First-principles data

r2SCAN+rVV10 run on LaMgBi2 (space group P4/nmm) finished: volume-normalized absorption cross section of a small nanosphere in water (400–700 nm) = 11 μm²/μm³, volume-normalized absorption cross section of a small nanosphere in water (700–1350 nm) = 7.6 μm²/μm³
DFT-r2SCAN run on La2RuZn (space group Amm2) finished: volume-normalized absorption cross section of a small nanosphere in water (400–700 nm) = 15 μm²/μm³, volume-normalized absorption cross section of a small nanosphere in water (700–1350 nm) = 4.7 μm²/μm³
DFT-r2SCAN run on BaPdZn3 (space group Cmcm) finished: volume-normalized absorption cross section of a small nanosphere in water (400–700 nm) = 20 μm²/μm³, volume-normalized absorption cross section of a small nanosphere in water (700–1350 nm) = 4.6 μm²/μm³
DFT-r2SCAN run on Sr3InGaSi2 (space group Imm2) finished: volume-normalized absorption cross section of a small nanosphere in water (400–700 nm) = 12 μm²/μm³, volume-normalized absorption cross section of a small nanosphere in water (700–1350 nm) = 5.1 μm²/μm³
DFT-r2SCAN run on Mg2Pd4Pt3 (space group C2/m) finished: volume-normalized absorption cross section of a small nanosphere in water (400–700 nm) = 14 μm²/μm³, volume-normalized absorption cross section of a small nanosphere in water (700–1350 nm) = 3.7 μm²/μm³
DFT-r2SCAN run on NbFeNiAl (space group F-43m) finished: volume-normalized absorption cross section of a small nanosphere in water (400–700 nm) = 8.1 μm²/μm³, volume-normalized absorption cross section of a small nanosphere in water (700–1350 nm) = 2.8 μm²/μm³
DFT-r2SCAN run on Ca2PdGa3 (space group Fmmm) finished: volume-normalized absorption cross section of a small nanosphere in water (400–700 nm) = 27 μm²/μm³, volume-normalized absorption cross section of a small nanosphere in water (700–1350 nm) = 5.6 μm²/μm³
DFT-r2SCAN run on CaCuZn4 (space group Pmma) finished: volume-normalized absorption cross section of a small nanosphere in water (400–700 nm) = 16 μm²/μm³, volume-normalized absorption cross section of a small nanosphere in water (700–1350 nm) = 3.2 μm²/μm³
DFT-r2SCAN run on ZrTaNi2 (space group Amm2) finished: volume-normalized absorption cross section of a small nanosphere in water (400–700 nm) = 12 μm²/μm³, volume-normalized absorption cross section of a small nanosphere in water (700–1350 nm) = 4.8 μm²/μm³
DFT-r2SCAN run on Ba3CaPt8 (space group R3m) finished: volume-normalized absorption cross section of a small nanosphere in water (400–700 nm) = 19 μm²/μm³, volume-normalized absorption cross section of a small nanosphere in water (700–1350 nm) = 5.0 μm²/μm³
DFT-r2SCAN run on CaIrIn4 (space group Pmma) finished: volume-normalized absorption cross section of a small nanosphere in water (400–700 nm) = 12 μm²/μm³, volume-normalized absorption cross section of a small nanosphere in water (700–1350 nm) = 3.0 μm²/μm³
DFT-r2SCAN run on DySe (space group Fm-3m) finished: volume-normalized absorption cross section of a small nanosphere in water (400–700 nm) = 57 μm²/μm³, volume-normalized absorption cross section of a small nanosphere in water (700–1350 nm) = 3.4 μm²/μm³
DFT-r2SCAN run on CaPdAgAu (space group I-4m2) finished: volume-normalized absorption cross section of a small nanosphere in water (400–700 nm) = 24 μm²/μm³, volume-normalized absorption cross section of a small nanosphere in water (700–1350 nm) = 5.8 μm²/μm³
DFT-r2SCAN run on LaYAg2As4 (space group P4mm) finished: volume-normalized absorption cross section of a small nanosphere in water (400–700 nm) = 16 μm²/μm³, volume-normalized absorption cross section of a small nanosphere in water (700–1350 nm) = 8.1 μm²/μm³
DFT-r2SCAN run on VWP2 (space group P-3m1) finished: volume-normalized absorption cross section of a small nanosphere in water (400–700 nm) = 12 μm²/μm³, volume-normalized absorption cross section of a small nanosphere in water (700–1350 nm) = 4.1 μm²/μm³
DFT-r2SCAN run on Ti2RhGa (space group F-43m) finished: volume-normalized absorption cross section of a small nanosphere in water (400–700 nm) = 9.6 μm²/μm³, volume-normalized absorption cross section of a small nanosphere in water (700–1350 nm) = 1.7 μm²/μm³
DFT-r2SCAN run on Sr2RuRhSi2 (space group P-4m2) finished: volume-normalized absorption cross section of a small nanosphere in water (400–700 nm) = 23 μm²/μm³, volume-normalized absorption cross section of a small nanosphere in water (700–1350 nm) = 8.9 μm²/μm³
DFT-r2SCAN run on SrIn3Ga (space group I4mm) finished: volume-normalized absorption cross section of a small nanosphere in water (400–700 nm) = 10 μm²/μm³, volume-normalized absorption cross section of a small nanosphere in water (700–1350 nm) = 4.5 μm²/μm³
DFT-r2SCAN run on BaCaMg2In4 (space group R-3m) finished: volume-normalized absorption cross section of a small nanosphere in water (400–700 nm) = 16 μm²/μm³, volume-normalized absorption cross section of a small nanosphere in water (700–1350 nm) = 3.7 μm²/μm³
DFT-r2SCAN run on Pt5CuZn4 (space group P4/mmm) finished: volume-normalized absorption cross section of a small nanosphere in water (400–700 nm) = 19 μm²/μm³, volume-normalized absorption cross section of a small nanosphere in water (700–1350 nm) = 5.6 μm²/μm³
DFT-r2SCAN run on Sc6IrAl5 (space group Cmmm) finished: volume-normalized absorption cross section of a small nanosphere in water (400–700 nm) = 14 μm²/μm³, volume-normalized absorption cross section of a small nanosphere in water (700–1350 nm) = 3.3 μm²/μm³
DFT-r2SCAN run on Ca2BN2 (space group I4/mmm) finished: volume-normalized absorption cross section of a small nanosphere in water (400–700 nm) = 23 μm²/μm³, volume-normalized absorption cross section of a small nanosphere in water (700–1350 nm) = 8.7 μm²/μm³
DFT-r2SCAN run on Zr8Ag (space group I4/mmm) finished: volume-normalized absorption cross section of a small nanosphere in water (400–700 nm) = 17 μm²/μm³, volume-normalized absorption cross section of a small nanosphere in water (700–1350 nm) = 4.4 μm²/μm³
DFT-r2SCAN run on Y3Pt2CuIn3 (space group P-62m) finished: volume-normalized absorption cross section of a small nanosphere in water (400–700 nm) = 17 μm²/μm³, volume-normalized absorption cross section of a small nanosphere in water (700–1350 nm) = 4.7 μm²/μm³
DFT-r2SCAN run on La3Pt2Zn2Si4 (space group Immm) finished: volume-normalized absorption cross section of a small nanosphere in water (400–700 nm) = 14 μm²/μm³, volume-normalized absorption cross section of a small nanosphere in water (700–1350 nm) = 7.0 μm²/μm³
DFT-r2SCAN run on Sr2Zn4Ga3Si (space group P-4m2) finished: volume-normalized absorption cross section of a small nanosphere in water (400–700 nm) = 16 μm²/μm³, volume-normalized absorption cross section of a small nanosphere in water (700–1350 nm) = 7.0 μm²/μm³
DFT-r2SCAN run on ScIr2Al (space group P4/mmm) finished: volume-normalized absorption cross section of a small nanosphere in water (400–700 nm) = 16 μm²/μm³, volume-normalized absorption cross section of a small nanosphere in water (700–1350 nm) = 4.9 μm²/μm³
DFT-r2SCAN run on Pt5Ag2Zn (space group I4/mmm) finished: volume-normalized absorption cross section of a small nanosphere in water (400–700 nm) = 13 μm²/μm³, volume-normalized absorption cross section of a small nanosphere in water (700–1350 nm) = 3.0 μm²/μm³
r2SCAN+rVV10 run on Ba2SrIn2Sb4 (space group C2/m) finished: volume-normalized absorption cross section of a small nanosphere in water (400–700 nm) = 8.8 μm²/μm³, volume-normalized absorption cross section of a small nanosphere in water (700–1350 nm) = 2.7 μm²/μm³
DFT-r2SCAN run on Sr2CuAu3Sn4 (space group P-4m2) finished: volume-normalized absorption cross section of a small nanosphere in water (400–700 nm) = 20 μm²/μm³, volume-normalized absorption cross section of a small nanosphere in water (700–1350 nm) = 7.0 μm²/μm³
DFT-r2SCAN run on FeNiGaAl (space group Pmmm) finished: volume-normalized absorption cross section of a small nanosphere in water (400–700 nm) = 18 μm²/μm³, volume-normalized absorption cross section of a small nanosphere in water (700–1350 nm) = 4.1 μm²/μm³
DFT-r2SCAN run on Sr2RhAu3Ge4 (space group P-4m2) finished: volume-normalized absorption cross section of a small nanosphere in water (400–700 nm) = 26 μm²/μm³, volume-normalized absorption cross section of a small nanosphere in water (700–1350 nm) = 5.0 μm²/μm³